Calculated properties

Cs2Au2SnS4 [Fddd, no. 70]; HSEsol; formation enthalpy: -0.78 eV per atom